Simulation summary

[PBEsol on r2SCAN geometries] dimolybdenum carbide (Mo2C) (Pbcn), Au diffusion by exchange with a vacancy, on Mo's site, paired with a vacancy of Mo, axes a < c < b (remark: the same calculation in r2SCAN missed its lab check): activation energy of diffusion at a fixed vacancy concentration = 2.47 eV
[r²SCAN] IrAl (Pm-3m), Si migration by the vacancy mechanism, on Ir's site, paired with a vacancy of Ir (remark: this method missed its lab check; the ideal crystal is unstable in this method; an upper bound): activation energy of diffusion at a fixed vacancy concentration = 3.80 eV
[r²SCAN] RhAl (Pm-3m), Ir migration by the vacancy mechanism, on Rh's site, paired with a vacancy of Rh (remark: this method missed its lab check): activation energy of diffusion at a fixed vacancy concentration = 4.30 eV
[PBEsol on r2SCAN geometries] vanadium mononitride (VN) (P-6m2), Os diffusion by exchange with a vacancy, on V's site, paired with a vacancy of V (remark: the same calculation in r2SCAN missed its lab check): activation energy of diffusion at a fixed vacancy concentration = 2.54 eV
[r²SCAN] dinickel silicide (Ni2Si) (Pnma), Zn diffusion by exchange with a vacancy, on Ni's site, paired with a vacancy of Ni, axes b < a < c (remark: this method missed its lab check): activation energy of diffusion at a fixed vacancy concentration = 1.06 eV
[r²SCAN] niobium monocarbide (NbC) (Fm-3m), Mn diffusion by exchange with a vacancy, on C's site, paired with a vacancy of C (remark: this method missed its lab check): activation energy of diffusion at a fixed vacancy concentration = 1.88 eV
[optB86b-vdW on r2SCAN geometries] Ta2AlC (P63/mmc), Mn migration by the vacancy mechanism, on Al's site, paired with a vacancy of Al (remark: the same calculation in r2SCAN missed its lab check): activation energy of diffusion at a fixed vacancy concentration = 0.94 eV
[RPBE on r2SCAN geometries] HfC (Fm-3m), Cr migration by the vacancy mechanism, on Hf's site, paired with a vacancy of Hf (remark: the same calculation in r2SCAN missed its lab check; a lower path may be missing): activation energy of diffusion at a fixed vacancy concentration = 3.76 eV
[r²SCAN] MoP (P-6m2), Pt migration by the vacancy mechanism, on P's site, paired with a vacancy of P (remark: this method missed its lab check): activation energy of diffusion at a fixed vacancy concentration = 1.55 eV
[RPBE on r2SCAN geometries] AlOs (Pm-3m), Rh diffusion by exchange with a vacancy, on Os's site, paired with a vacancy of Os (remark: the same calculation in r2SCAN missed its lab check): activation energy of diffusion at a fixed vacancy concentration = 2.71 eV
[RPBE on r2SCAN geometries] titanium disilicide (TiSi2) (Cmcm), Pt diffusion by exchange with a vacancy, on Si's site, paired with a vacancy of Si, axes a < c < b (remark: the same calculation in r2SCAN missed its lab check): activation energy of diffusion at a fixed vacancy concentration = 1.46 eV
[RPBE on r2SCAN geometries] V2AlC (P63/mmc), Ge migration by the vacancy mechanism, on Al's site, paired with a vacancy of Al (remark: the same calculation in r2SCAN missed its lab check): activation energy of diffusion at a fixed vacancy concentration = 0.55 eV